Calculated properties

| Formula | System | Functional | Remark | Molecular ΔE<sub>ads</sub> (negative for binding) [eV] |
|---|---|---|---|---|
| amorphous HfO<sub>2</sub> at 6.7 OH per nm² with surface O-MoOF<sub>3</sub>* formed via O-H* + MoOF<sub>4</sub> → O-MoOF<sub>3</sub>* + HF | H2 adsorbed, 1.19 nm² cell | optB88-vdW//r²SCAN+rVV10 | not checked against measurements; one patch of a glass that a learned potential made; the precursor's own reaction is doubtful | -0.10 |
| clean TiN(100) | Mo(CO)6 adsorbed on a full inhibitor layer of 1,2,4-triazole (bound by triazole → C2H2N3* + ½ H2; 5.6 per nm²), 1.78 nm² cell | rev-vdW-DF2//r²SCAN+rVV10 | not checked against measurements | -0.54 |